{"compound": "GaAl7N8", "space_group": "#8", "system": "Re_Ga center, alloy with an ordered atomic arrangement", "method": "DFT-r2SCAN", "d_min(Re–N), q = +4 [Å]": 1.84, "rhenium displacement from the lattice site in the +4 charge state [Å]": 0.04, "d_min(Re–N), q = +3 [Å]": 1.88, "rhenium displacement from the lattice site in the +3 charge state [Å]": 0.07, "d_min(Re–N), q = +2 [Å]": 1.94, "rhenium displacement from the lattice site in the +2 charge state [Å]": 0.10}
{"compound": "glassy GeSe", "system": "one Ar atom, at one cell's bottleneck, in a ring of 10 Ge and 6 Se atoms, centred 2.32 Å from the nearest atom of the undisturbed glass, closest contact Ar to Se 2.97 Å", "method": "rev-vdW-DF2 on r2SCAN+rVV10 geometries", "remark": "not checked against measurements; a learned potential made the glass; the top is approximate, as no saddle converged", "bottleneck energy of the easiest permeation path through the glass, relative to the permeant in vacuum [eV]": 1.01, "diffusion barrier (highest point on the lowest-barrier path through the glass, relative to the lowest-energy site) [eV]": 1.22}
{"compound": "TiC", "space_group": "#225", "system": "Bi diffusion via vacancies, replacing carbon, with a carbon-site vacancy as its partner", "method": "DFT-r2SCAN", "net atomic charge of Bi from Bader analysis, lowest-energy state [e]": -0.54, "magnetic moment of Bi in the lowest-energy state [μ_B]": 0, "defect relaxation volume in the ground state [Å3]": 23.6, "nearest bismuth-titanium separation in the lowest-energy state [Å]": 2.44, "nearest bismuth-carbon separation in the lowest-energy state [Å]": 3.03}
{"compound": "La,Nb-codoped polar orthorhombic HfO2 (Pca2₁) with 6.25% La and 6.25% Nb on the cation sites", "system": "(001)-oriented film at 0% epitaxial strain, biaxial, one Hf28La2Nb2O64 special quasirandom structure, uniform switching in which polar layers become spacers and vice versa", "method": "DFT (LDA)", "remark": "not checked against measurements", "activation barrier for ferroelectric switching [meV per formula unit]": 49.3, "end-point energy difference of the switching path (final minus initial) at fixed dopant arrangement [meV per formula unit]": -2.9, "switched charge density along c divided by two (Ps) [μC/cm2]": 54.7}
{"compound": "Si(110) with an overlayer of SiO2", "system": "Si atom (bonded to 4 Si at 2.34 to 2.37 Å; 3.8 Å from the defect's centre; 6.5 Å into the Si from the other interface) at a Si vacancy (charge 0; 8.6 Å into the Si from the interface) in a stack", "method": "r2SCAN ΔSCF on HSE06 geometries", "remark": "atoms' shifts narrowly missed their lab check; one small model of the interface; the frozen core made Si's shifts 12% too large in test molecules", "Si 2p core-level shift (CLS) referenced to the same atom in the defect-free cell [eV]": -0.10}
{"compound": "initially bare α-Al2O3(1-102), after replacing 1.6 O per nm² by S", "system": "1.22 nm² cell", "method": "r2SCAN+rVV10", "number of back bonds broken in the simulation cell": 0}
{"compound": "gaseous SiCl2(AsH3)", "system": "name: (arsine)dichlorosilicon", "method": "G0W0@ωB97X-D3(BJ)//ωB97X-D3(BJ)", "electron binding energy of occupied level 1, numbered downward from the highest with degenerate levels taken together [eV]": 8.8, "electron binding energy of occupied level 2, numbered downward from the highest with degenerate levels taken together [eV]": 10.9, "electron binding energy of occupied level 3, numbered downward from the highest with degenerate levels taken together [eV]": 11.0, "electron binding energy of occupied level 4, numbered downward from the highest with degenerate levels taken together [eV]": 11.5, "electron binding energy of occupied level 5, numbered downward from the highest with degenerate levels taken together [eV]": 12.3, "electron binding energy of occupied level 6, numbered downward from the highest with degenerate levels taken together [eV]": 13.1}
{"compound": "hydroxylated m-HfO2(-111) surface (OH coverage: 2.3 nm⁻² terminal, 2.3 nm⁻² bridging)", "system": "band of the O-H stretch of OH bonded to Hf and Mo (one mode per cell) at the reacting site after the step O-MoF5* + H2O → O-MoF4(OH)* + HF (earlier: MoF6 binds at O-H and loses F as HF), in-plane cell area of 1.3 nm²", "method": "rev-vdW-DF2", "remark": "other bonds also changed, which the equation doesn't show; the product may have lower forms", "average interatomic distance in the bonds that stretch [Å]": 0.975}
{"compound": "GaN", "system": "Cd_Ga-Si_Ga pair, charge 0, atom: N with 1 Si at 1.73 Å, 2 Ga at 1.95 to 1.96 Å and 1 Cd at 2.23 Å, 1.7 Å from the defect", "method": "DFT-r2SCAN", "ground-state q_Bader(N) [e]": -1.86, "Δq_Bader(N) relative to the pristine bulk [e]": -0.25}
{"compound": "interstitial F at the coincidence interface of Si-terminated CoSi2(111) with β-Si3N4(0001)", "system": "one solute atom per 0.49 nm², matched at 4:1 surface cells, rotated by 0°, Si3N4 strained by -1.2% and -1.2%", "method": "DFT-r2SCAN", "remark": "not checked against measurements; an idealized interface, with no sites tried inside the Si3N4; depends on the coverage, as the cell is narrow", "segregation energy from its most stable form, which pushes one Co off its site into an interstice, in bulk CoSi2 (negative if bound) (most stable site) [eV]": -1.81}
{"compound": "La on Ta's site in a stack of amorphous SiO2 between TaN(001) electrodes with 4.0 more O per nm²", "system": "in the electrode's outer plane at interface 1, at a site bonded to 5 N + 1 O, 8.0×10¹³ per cm²", "method": "DFT-r2SCAN", "remark": "one site in one model; includes another atom's leaving its site", "d(La–N), shortest bond of the La atom [Å]": 2.410, "Bader effective charge of the La atom (negative = electrons gained) [e]": 1.97}
{"compound": "an O vacancy with added NH near the interface of amorphous SiO2 on amorphous InGaZnO4 (model 2)", "system": "1.3 Å into the amorphous InGaZnO4 from interface 2", "method": "TASK", "remark": "one site in one model; the glass itself may hold the carrier; the passivant doesn't stay bonded at the defect; the defect moves or rebonds away from this site; includes a wider rearrangement of the stack; an unsure charge correction; the same calculation in HSE06 missed its lab check", "(+6/+5) charge transition level above the VBM of amorphous InGaZnO4 [eV]": 0.76}
{"compound": "CHCCHCHCCH2C* → CCH2CCHCHCC* + H* on Ir(100)", "method": "RPBE//rev-vdW-DF2", "activation energy from the adsorbed reactant [eV]": 1.04}
{"compound": "4H-SiC", "space_group": "#186", "system": "Sc_Si-v_C pair, at the h site of C and the k site of Si, spin moment 0 μB in charge state +1 and 1 μB in charge state 0", "method": "r2SCAN + one-dimensional multiphonon theory with HSE06 coupling", "remark": "from an extrapolated curve; other routes probably dominate; such values missed their lab check badly, and real capture can be far faster", "direct multiphonon-emission cross section for conduction-band electron capture at 300 K, q = +1 [cm²]": 4.5e-18}
{"compound": "amorphous GeO2", "system": "reaction Ge-O + NH3 → Ge-NH2 + H-O of one molecule with one Ge-O bond, at one 1.76 Å bond picked for a low product, with the attacked Ge bonded to 4 O, and the leaving O to 2 Ge at an angle of 142° to the bond", "method": "PBE0-D3(BJ) on r2SCAN+rVV10 geometries", "remark": "a learned potential made the glass", "computed zone-centre energy gap of the cell prior to the molecule's arrival [eV]": 5.71, "computed HOMO–LUMO gap of the reactant-complex cell at Γ [eV]": 5.37, "computed Eg(Γ) at the transition state [eV]": 4.94, "computed cell bandgap at the Γ point after the reaction [eV]": 5.42}
{"compound": "c-BN", "system": "Be_B-C_N pair, C3v-symmetric defect, net charge -1", "method": "DFT-r2SCAN", "mean C–B distance (defect C to 3 B neighbours) [Å]": 1.541, "mean Be–N distance (defect Be to 3 N neighbours) [Å]": 1.622, "net μ_spin [μ_B]": 1}
{"compound": "RuCp2 adsorbed on AlN(0001), with three F for every four top Al atoms", "system": "coverage 1.00 per nm², intact", "method": "r2SCAN+rVV10", "remark": "the slab has an unscreened polarization field; a bond of the surface opens", "Bader net charge on the adsorbed molecule or its fragments [e]": 0.10, "vacuum energy level shift on adsorption [eV]": -1.35}
{"compound": "the gas-phase protolysis SiCl3F + HF → SiCl2F2 + HCl", "method": "PBE0-D3(BJ)//ωB97X-D3(BJ)", "remark": "the same calculation in ωB97M-V missed its lab check on activation energies", "activation enthalpy ΔH‡ at 298 K for the singlet pathway from isolated reactants [kJ mol⁻¹]": 108.7}
{"compound": "initially bare Co(0001), after adsorbing 28.5 H per nm²", "system": "reaction H(g) → H(surface), 0.63 nm² cell", "method": "rev-vdW-DF2//r2SCAN+rVV10", "remark": "r2SCAN+rVV10 missed its lab check; a lower structure may exist; its electronic state is in doubt", "integral reaction energy at this coverage, averaged from zero coverage [eV]": -2.70}
{"compound": "NaCl-type ZnS with Ca substituting 25% of the cations", "system": "fully relaxed Zn36Ca12S48 supercell, one special quasi-random structure", "method": "HSE06 on r2SCAN+rVV10 geometries", "remark": "not checked against measurements", "valence band edge relative to the wurtzite VBM, with levels aligned at the anions [eV]": 0.30, "CBM relative to wurtzite CBM (aligned at the anions) [eV]": -0.28}
{"compound": "MgO", "system": "Ti_Mg-v_O pair, charge 0, spin 1, about C4v symmetry, nucleus: Mg with 5 O at 2.09 to 2.11 Å, 4.08 Å from the atom with the most spin", "method": "DD-PBE0 on HSE06 geometries", "remark": "the isotropic part lacks core polarization", "isotropic HFCC of magnesium-25 [MHz]": 4.34, "²⁵Mg axial hyperfine parameter b (A∥ = a + 2b) [MHz]": 0.18}
{"compound": "glassy CaMgSi2O6", "system": "reaction Ca-O + NH3 → Ca-NH2 + H-O of one molecule with one Ca-O bond, one representative bond (d = 2.36 Å), attacked Ca with 6 O neighbours, leaving O with 1 Si, 1 Mg and 1 Ca neighbours at 104° and 129° to the bond", "method": "r2SCAN+rVV10", "remark": "this method missed its lab check on reaction energies; a learned potential made the glass; other bonds change too; the search is unsure in glasses with a metal; the attacked bond doesn't fully break", "change in Gibbs free energy on reaction at 1 bar per gaseous species and 25 °C [eV]": 2.28, "change in Gibbs free energy on reaction at 1 bar per gaseous species and 400 °C [eV]": 2.93, "change in Gibbs free energy on reaction at 1 bar per gaseous species and 900 °C [eV]": 3.74}
{"compound": "diffusive transport of rhenium in the bulk of ruthenium", "method": "RPBE", "remark": "the same calculation in r2SCAN missed its lab check", "Q (formation + migration) [eV]": 4.95}
{"compound": "amorphous ternary oxide containing gallium and zinc in a mole ratio of 5 to 1", "system": "Ga atom (with a share of the trapped electrons; neighbours O at 1.84, 1.91 and 1.94 Å; nearest metal Ga at 2.40 Å; 3.2 Å from the defect) at interstitial H (charge -1; as a hydroxyl; nearest metals Ga at 2.5 Å, Ga at 2.8 Å, Ga at 2.8 Å, Ga at 2.8 Å and Zn at 3.2 Å)", "method": "DFT-r2SCAN", "remark": "a learned potential made the glass; metals trap two of the electrons", "sphere-projected s population difference for the same atom (defective minus defect-free)": 0.10}
{"compound": "perovskite BaTiO3 with 4 Ba replaced by Bi and 4 Ti by Sc in a supercell of 8 formula units", "system": "one SQS realization, σ = 0, space group Cc", "method": "DD-PBE0 on r2SCAN+rVV10 geometries", "remark": "not checked against measurements", "computed E_gap [eV]": 4.65}
{"compound": "monoclinic ZrO2", "space_group": "P21/c", "system": "Ga on Zr's site next to N on O's site, charge -1, spin 1/2, on the O site with 3 Zr at a mean 2.09 Å, about C1 symmetry, nucleus: Zr with 6 O at 2.05 to 2.30 Å and 1 N at 2.21 Å, 2.21 Å from the atom with the most spin", "method": "DD-PBE0 on HSE06 geometries", "remark": "this charge is never the stable one; the isotropic part is numerically unsure by about 3 MHz; the isotropic part lacks core polarization", "isotropic component of the ⁹¹Zr hyperfine tensor [MHz]": 13.2}
{"compound": "reaction Ti(CH3CH(CH3)O)2* → Ti(CH3CH(CH2)O)(CH3CH(CH3)O)* + H* on Si/Ti-terminated Ti5Si3(0001)", "method": "rev-vdW-DF2", "remark": "this method puts whole depositions too far uphill; the program warned about an electronic state", "surface reaction energy ΔE, each adsorbate in its own cell [eV]": -1.59}
{"compound": "bixbyite-structure In2O3(111) surface hydroxylated with 3.4 bridge-bonded OH per nm²", "system": "reaction O-InMe2* → O-In(CH2)* + CH4 (hydrogen transfer between ligands; following O-H* + InMe3 → O-InMe2* + CH4; the grafted In is bonded to one O and one OH of the surface), A = 1.78 nm² per surface cell", "method": "RPBE//r2SCAN+rVV10", "remark": "not checked against measurements; a spin crossing wasn't calculated; charge probably enters the slab's conduction band, so it's sensitive to the k-mesh and method", "activation energy (largest minimum-to-saddle rise) [eV]": 1.86, "reverse barrier height with respect to an intermediate [eV]": 0.93}
{"compound": "amorphous ternary oxide containing indium and gallium in a mole ratio of 1 to 5", "system": "O atom (neighbours Ga at 1.93 Å (which has 4 O), Ga at 1.96 Å (4 O), Ga at 2.00 Å (5 O); 1.98 Å from the defect) at an O vacancy (charge +2; the missing O was bonded to 3 Ga; nearest metals Ga at 1.8 Å, Ga at 2.0 Å, Ga at 2.3 Å, Ga at 2.5 Å and Ga at 3.2 Å)", "method": "DFT-r2SCAN", "remark": "such values missed their lab check; a learned potential made the glass; includes a lasting rearrangement of the glass", "¹⁷O NMR quadrupolar coupling parameter C_Q [MHz]": 4.85, "quadrupole asymmetry parameter η": 0.85}
{"compound": "gas-phase oxidative-addition pathway from RhCl(CO) + H2S to RhH(SH)Cl(CO)", "method": "ωB97M-V//ωB97X-D3(BJ)", "remark": "this method missed its lab check on activation energies", "ΔH‡(298 K) relative to separated reactants on the triplet surface [kJ mol⁻¹]": 38.3}
{"compound": "amorphous ternary oxide containing indium and gallium in a mole ratio of 2 to 1", "system": "O atom (bonded to 3 In and 1 Ga; 3.23 Å from the defect) at an O vacancy holding two H (charge 0; as two H on metals; the missing O was bonded to 2 In and 1 Ga; nearest metals Ga at 1.9 Å, In at 2.0 Å, In at 2.1 Å, In at 3.4 Å and In at 3.8 Å)", "method": "LAK on r2SCAN geometries", "remark": "such values missed their lab check; a learned potential made the glass; the structure isn't a minimum in HSE06; includes a lasting rearrangement of the glass", "¹⁷O NMR quadrupolar coupling parameter C_Q [MHz]": 1.34}
{"compound": "α-cristobalite SiO2(101) with 4.9 single silanols per nm²", "system": "band of the skeletal bend at O bonded to C and Hf (mixed with the skeletal bend at Hf bonded to two Cl and four O; one mode per cell) at the reacting site after the step O-HfCl3* + HCOOH → O-HfCl2(O2CH)* + HCl (earlier: HfCl4 binds at O-H and loses Cl as HCl), 1.6 nm² cell", "method": "r2SCAN+rVV10", "remark": "the product may have lower forms", "weight of the assigned motion in the band [%]": 61}